compound	space group	case	functional	remark	result	measured
Ge2STe3	Cm	-	r2SCAN+D3(BJ)	-	heat of formation -0.08 eV per atom	-
TaW2Mo	Immm	at 16 GPa	PET-OMAD-S (machine-learned potential)	without LO-TO splitting	highest optical phonon frequency at Γ 275 1/cm	-
MoZnAl2	I-4m2	-	DFT-HSE06	without LO-TO splitting	highest optical phonon frequency at Γ 360 1/cm	-
Rb2AuCl	Cmcm	+2.4% uniaxial strain along [010], other dimensions held	MS2	-	calculated E_gap 0.54 eV	-
hexagonal Ta3Ir2In3 intermetallic	P-62m	-	DFT-HSE06	doubtful: it includes the strain energy of another functional's geometry	heat of formation -0.30 eV per atom	-
tetragonal BaBiO2Cl	I4mm	-	WC	-	mean atomic volume 20.9 Å³ per atom	-
AuAsTe4	C2/m	-0.75% uniaxial strain along [100]	DFT-PBEsol	without LO-TO splitting	highest optical phonon frequency at Γ 159 1/cm	-
tetragonal sodium copper carbide (NaCuC2)	P4/mmm	+1% [100] uniaxial strain, lateral dimensions fixed	r2SCAN+D4	-	calculated minimum direct band gap 1.104 eV	-
SnLa2TiO6	P21/c	-	DFT-r2SCAN	-	hole effective mass mh* harmonically averaged over directions 0.609 m_0	-
wurtzite boron nitride	-	shear strain of +1.5% between the [11-20] and [1-100] directions	DFT-r2SCAN	-	calculated E_gap 5.70 eV	unstrained BN (phase not stated): band gap = 6.4 eV (300 K, indirect)
hexagonal BaCdOPo	P6_3mc	+2.25% biaxial (10-10) strain at constant perpendicular cell length	PET-MAD-S 1.6 (machine-learned potential)	-	strain-induced change in total energy 8.326 meV atom⁻¹; mean in-plane stress (negative in compression) 1.923 GPa	-
tetragonal CaHfCu2 intermetallic	P4/mmm	-	DFT-r2SCAN	-	electron-phonon resistivity at 300 K 29.1 μΩ cm	-
tetragonal Ta2NbIn intermetallic	P4/mmm	-	DFT-PBEsol	-	electron-phonon resistivity at 300 K 27.4 μΩ cm	-
VFeCoGa	F-43m	+1.6% biaxial strain in the (001) plane	SevenNet-0 (machine-learned potential)	-	wavenumber of the lowest-lying optical phonon at the Brillouin zone centre (negative if imaginary) 49.87 1/cm	-
tetragonal silicon(IV) oxide	I4_1/amd	constrained to the GeO2 lattice	DFT-PBEsol	doubtful: two programs disagree under PBEsol	wavenumber of the lowest-lying optical phonon at the Brillouin zone centre (negative if imaginary) 200.6 1/cm	-
monoclinic MgCu2SiS2Te2	C2	-	PET-OMAD-S (machine-learned potential)	-	bulk elastic modulus 65 GPa	-